Calculated properties

Calculations on ZrPdIn₅ in P4/mmm, tetragonal with GGA-PBEsol yield a density of states within about 0.4 eV of the Fermi level of 0.463 states/eV per atom, a shear modulus (Hill average) of 25.15 GPa, a Young's modulus (Hill average) of 68.75 GPa, an elastic constant C11 of 121.9 GPa, an elastic constant C12 of 56.71 GPa and an elastic constant C13 of 74.51 GPa.

Calculations on Au substituting for Cu (site 4 of 4) in RhPt4Cu7 in P-3m1 (14.3% Au) with OFR2 yield a density of states within about 0.4 eV of the Fermi level of 0.601 states/eV per atom.